DFT results

- LiIn5Se4S4 in F-43m, No. 216: r2SCAN+rVV10 formation energy -0.81 eV/atom
- Sc15Mg6B18F2 in P31m, No. 157: r2SCAN meta-GGA (remark: the magnetic order is undecided) largest atomic moment 0.41 μB, magnetisation 0.05 T, size of the spin polarisation at Fermi level 6 %, lead of parallel spins over the best other order 0.0 meV per magnetic atom
- Sr3SnSeS3 in Pmn2_1, No. 31: r2SCAN meta-GGA net magnetic moment 0.00 μB/atom
- ordered Sc2Te0.5S2.5 in C2/m, No. 12, neutral point defect V_Sc: r2SCAN meta-GGA change of the net moment by a vacancy 0.00 μB